Computed values

formula & space group & system & theory & remark & result & observed \\
\hline
Ge₃₁Si & P3m1 & - & r²SCAN & - & bulk modulus 72 GPa & - \\
LiZnGaSi₃AsSe & R-3m & - & HSE06 & - & calculated least direct gap 0.99 eV & - \\
iron aluminum boride (Fe₅AlB₂) & I4/mcm & (112) facet & r²SCAN & - & surface energy 2.28 J/m² & - \\
lithium mercury indium telluride (LiHg₂InTe₄) & I-4 & temperature: 600, bands: hse06, carriers: holes, doping: 19 & AMSET without the carriers' screening of phonons (r2SCAN's bands fitted to HSE06's, with spin-orbit coupling) & - & Seebeck coefficient with 10¹⁹ holes per cm³ at 600 K by AMSET 371 μV/K; peak power factor with holes at 600 K by AMSET 9.4 μW/(cm K²); peak power factor with holes at 600 K by AMSET along the best axis 9.5 μW/(cm K²); ratio of the best axis's peak power factor with holes at 600 K by AMSET to the worst axis's at that doping 1.0; peak figure of merit with holes at 600 K for an assumed lattice 0.41 & - \\
Co₃Sn₃Ge₃IrTe₆(01-12) & R-3 & no spin & r²SCAN & may be polar & surface energy 0.89 J/m² & - \\
Cs3AgAl4O8 & P-1 & - & PBEsol & - & bulk modulus 26 GPa & - \\
Ag3GeF7 & Cm & - & r²SCAN & - & bulk modulus 45 GPa & - \\
B1 CeC & - & - & r²SCAN & - & density 7.21 g/cm³; energy above competing phases 123 meV/atom; cohesive energy 5.99 eV/atom; states at Fermi level 0.57 per eV per atom & CeC (phase not stated): density 7.483 g/cm³ (X-ray) \\
lithium scandium titanium carbide (Li₅Sc₂Ti₆C₃) & R-3m & - & PBEsol & - & shear modulus 25 GPa; Young's modulus 65 GPa & - \\
SrW4C4 & I4/m & spin-orbit: if heavy & Ziman's formula (on r2SCAN's electron-phonon coupling, with PBEsol's spin-orbit correction) & - & rise of the phonon-limited resistivity with temperature at 300 K in r2SCAN, with any correction for spin-orbit coupling 0.404 % per K & - \\
Cs₂GeO₃ & C2/m & - & r²SCAN & - & Debye mean of the sound speeds 1.46 km/s; highest sound speed in any direction 3.66 km/s; lowest sound speed in any direction 0.52 km/s; acoustic impedance of a polycrystal 14.3 MRayl; least lattice thermal conductivity at 300 K by Cahill's model 0.39 W/(m K) & - \\
bismuth manganese titanium oxide (Bi₂MnTiO₆) & R3 & - & r²SCAN & - & largest atomic moment 4.04 μB; magnetisation 0.00 T; lead of parallel spins over the best other order -3 meV per magnetic atom & - \\